[Pb(C2O4)(H2O)3](aq), square pyramidal, singlet, ligand bound by 2 carboxyl O; ligand, in any protonation state: oxalate
functional: B3LYP-D4/C-PCM with 12 explicit outer waters
average Pb–O bond distance for coordinated carboxy groups: 2.462 Å
Pb–water bond distance (avg.): 2.613 Å
no. of H-bonds donated to outer H₂O: 5
number of H-bonds accepted from outer-shell waters: 5